Computed values

ωB97M-V//ωB97X-D3(BJ) predicts that the gas-phase ion-pair formation e⁻ + Ni(OH)(iPr-amd) → Ni(iPr-amd)⁺ + OH⁻ + e⁻ (iPr-amd: N,N'-diisopropylacetamidinato) (remark: not checked against measurements) has a thermodynamic threshold energy at 0 K of 8.45 eV. PBE0-D3(BJ)//ωB97X-D3(BJ) gives the gas-phase dissociative ionization e⁻ + Co(CO)(NO)(NMe3) → Co(CO)(NO) + NMe3⁺ + 2 e⁻ (remark: not checked against measurements) a thermodynamic threshold energy at 0 K of 8.81 eV. B2GP-PLYP-D3(BJ)//ωB97X-D3(BJ) predicts that the gas-phase dissociative electron attachment e⁻ + Ti(NMe2)3(SMe) → Ti(NMe2)3⁻ + SMe (remark: not checked against measurements; a ground state's spin is unsure) has a thermodynamic threshold energy at 0 K of 3.70 eV. B2GP-PLYP-D3(BJ)//ωB97X-D3(BJ) gives the gas-phase dissociative ionization e⁻ + NbF5(thf) → NbF4(thf) + F⁺ + 2 e⁻ (thf: tetrahydrofuran) (remark: not checked against measurements) a thermodynamic threshold energy at 0 K of 22.82 eV. PBE0-D3(BJ)//ωB97X-D3(BJ) gives the gas-phase ion-pair formation e⁻ + NiCl2(tmeda) → NiCl(tmeda)⁺ + Cl⁻ + e⁻ (tmeda: tetramethylethylenediamine) (remark: not checked against measurements) a thermodynamic threshold energy at 0 K of 6.11 eV. B2GP-PLYP-D3(BJ)//ωB97X-D3(BJ) gives the gas-phase dissociative ionization e⁻ + Mo(acac)3 → Mo(acac)2⁺ + acac + 2 e⁻ (acac: acetylacetonato) (remark: not checked against measurements) a thermodynamic threshold energy at 0 K of 10.12 eV. PBE0-D3(BJ)//ωB97X-D3(BJ) gives the gas-phase dissociative ionization e⁻ + ScCl2(OtBu) → ScCl2⁺ + OtBu + 2 e⁻ (remark: not checked against measurements) a thermodynamic threshold energy at 0 K of 12.14 eV. r²SCAN-D4//ωB97X-D3(BJ) gives the gas-phase ion-pair formation e⁻ + Se(OH)(OtBu) → Se(OtBu)⁺ + OH⁻ + e⁻ (remark: not checked against measurements) a thermodynamic threshold energy at 0 K of 9.22 eV. r²SCAN-D4//ωB97X-D3(BJ) predicts that the gas-phase dissociative ionization e⁻ + RuH(iPr-amd)(CO)2 → Ru(iPr-amd)(CO)2 + H⁺ + 2 e⁻ (iPr-amd: N,N'-diisopropylacetamidinato) (remark: not checked against measurements) has a thermodynamic threshold energy at 0 K of 16.44 eV. PBE0-D3(BJ)//ωB97X-D3(BJ) gives the gas-phase dissociative ionization e⁻ + SeMe(tBu) → SeMe + tBu⁺ + 2 e⁻ (remark: not checked against measurements) a thermodynamic threshold energy at 0 K of 9.09 eV. ωB97M-V//ωB97X-D3(BJ) gives the gas-phase dissociative electron attachment e⁻ + SeCl(OtBu) → SeCl + OtBu⁻ (remark: not checked against measurements) a thermodynamic threshold energy at 0 K of 0.58 eV. r²SCAN-D4//ωB97X-D3(BJ) gives dissociative ionization of gas-phase Pt(OH)(Me-amd) via e⁻ + Pt(OH)(Me-amd) → Pt(OH) + Me-amd⁺ (rearranged isomer) + 2 e⁻ (Me-amd: N,N'-dimethylacetamidinato) (remark: not checked against measurements) a thermodynamic threshold energy at 0 K of 12.09 eV. CCSD(T)//ωB97X-D3(BJ) predicts that the gas-phase dissociative electron attachment e⁻ + Se(OH)(OtBu) → Se(OtBu)⁻ + OH (remark: not checked against measurements) has a thermodynamic threshold energy at 0 K of 1.06 eV. ωB97M-V//ωB97X-D3(BJ) predicts that the gas-phase dissociative ionization e⁻ + Pt(MeCp)HMe2 → Pt(MeCp)Me2 + H⁺ + 2 e⁻ (remark: not checked against measurements) has a thermodynamic threshold energy at 0 K of 16.30 eV.